Calculations on interstitial H in a-InGaZnO₄ at a reduced density of 5.24 g/cm³ (sample #4, 168 atoms) with HSE06 + transition-state theory with r2SCAN prefactors (remark: a learned potential made the glass; the activation energy is too high, to judge by measurements) yield an activation energy Ea for diffusion of the defect with charge +1 between 100 and 400 °C of 1.21 eV and a log10 of the diffusion pre-exponential factor D0 in cm²/s, charge state +1, 100 to 400 °C of -2.5.
Calculations on O vacancy in amorphous In–Ga–Zn–O with a cation ratio In:Ga:Zn of 2:1:3 (sample #6, 162 atoms) with r2SCAN + transition-state theory (remark: a learned potential made the glass; not checked against measurements) yield an activation energy Ea for diffusion of the defect with charge +2 between 100 and 400 °C of 1.10 eV and a log10 of the diffusion pre-exponential factor D0 in cm²/s, charge state +2, 100 to 400 °C of -1.7.
Calculations on H interstitial in amorphous In-Ga-Zn-O (In:Ga:Zn = 10:1:1) (sample #6, 177 atoms) with r2SCAN + transition-state theory (remark: a learned potential made the glass; the activation energy is too high, to judge by measurements) yield an activation energy Ea for diffusion of the defect with charge +1 between 100 and 400 °C of 1.22 eV and a log10 of the diffusion pre-exponential factor D0 in cm²/s, charge state +1, 100 to 400 °C of -1.2.
Calculations on oxygen vacancy (V_O) in amorphous indium zinc oxide with In:Zn = 5:1 (average of all samples) with DD-PBE0 + transition-state theory with r2SCAN prefactors (remark: a learned potential made the glass; not checked against measurements) yield an activation energy Ea for diffusion of the defect with charge +2 between 100 and 400 °C of 1.15 eV.
With DD-PBE0 + transition-state theory with r2SCAN prefactors, we obtain for a-In₂O₃:H_i (sample #7, 180 atoms) (remark: a learned potential made the glass; the activation energy is too high, to judge by measurements) an activation energy Ea for diffusion of the defect with charge +1 between 100 and 400 °C of 1.24 eV and a log10 of the diffusion pre-exponential factor D0 in cm²/s, charge state +1, 100 to 400 °C of -1.5.
Calculations on oxygen vacancy (V_O) in amorphous indium zinc oxide with In:Zn = 1:3 (sample #5, 153 atoms) with HSE06 + transition-state theory with r2SCAN prefactors (remark: a learned potential made the glass; not checked against measurements) yield an activation energy Ea for diffusion of the defect with charge +2 between 100 and 400 °C of 1.16 eV and a log10 of the diffusion pre-exponential factor D0 in cm²/s, charge state +2, 100 to 400 °C of -0.5.
With DD-PBE0 + transition-state theory with r2SCAN prefactors, we obtain for O vacancy in amorphous In–Ga–Zn–O with a cation ratio In:Ga:Zn of 1:2:1 (sample #4, 171 atoms) (remark: a learned potential made the glass; not checked against measurements; corrected for the glass's own relaxation) an activation energy Ea for diffusion of the defect with charge +2 between 100 and 400 °C of 1.94 eV and a log10 of the diffusion pre-exponential factor D0 in cm²/s, charge state +2, 100 to 400 °C of -1.4.
Calculations on oxygen vacancy (V_O) in amorphous gallium zinc oxide with Ga:Zn = 1:5 (sample #7, 150 atoms) with HSE06 (relaxed in HSE06) + transition-state theory with r2SCAN prefactors (remark: a learned potential made the glass; not checked against measurements; corrected for the glass's own relaxation) yield an activation energy Ea for diffusion of the defect with charge +2 between 100 and 400 °C of 1.46 eV and a log10 of the diffusion pre-exponential factor D0 in cm²/s, charge state +2, 100 to 400 °C of -1.6.
Calculations on H interstitial in amorphous In-Ga-Zn-O (In:Ga:Zn = 2:1:1) (sample #7, 171 atoms) with HISS + transition-state theory with r2SCAN prefactors (remark: a learned potential made the glass; the activation energy is too high, to judge by measurements) yield an activation energy Ea for diffusion of the defect with charge +1 between 100 and 400 °C of 1.23 eV and a log10 of the diffusion pre-exponential factor D0 in cm²/s, charge state +1, 100 to 400 °C of -1.1.
With DD-PBE0 + transition-state theory with r2SCAN prefactors, we obtain for H interstitial in an amorphous Ga-Zn mixed oxide (Ga:Zn = 5:1 by moles of metal) (sample #1, 174 atoms) (remark: a learned potential made the glass; the activation energy is too high, to judge by measurements) an activation energy Ea for diffusion of the defect with charge +1 between 100 and 400 °C of 1.41 eV and a log10 of the diffusion pre-exponential factor D0 in cm²/s, charge state +1, 100 to 400 °C of -1.4.
Calculations on a-Ga₂O₃:H_i (sample #3, 180 atoms) with DD-PBE0 + transition-state theory with r2SCAN prefactors (remark: a learned potential made the glass; the activation energy is too high, to judge by measurements) yield an activation energy Ea for diffusion of the defect with charge +1 between 100 and 400 °C of 1.27 eV and a log10 of the diffusion pre-exponential factor D0 in cm²/s, charge state +1, 100 to 400 °C of -1.4.
With HSE06 (relaxed in HSE06) + transition-state theory with r2SCAN prefactors, we obtain for H interstitial in an amorphous Ga-Zn mixed oxide (Ga:Zn = 2:1 by moles of metal) (sample #5, 168 atoms) (remark: a learned potential made the glass; the activation energy is too high, to judge by measurements) an activation energy Ea for diffusion of the defect with charge +1 between 100 and 400 °C of 1.10 eV and a log10 of the diffusion pre-exponential factor D0 in cm²/s, charge state +1, 100 to 400 °C of -2.3.